First-principles data

crystal  space group  functional  theoretical smallest direct gap [eV]
PbMg4Te3Se2  C2/m  TM  1.338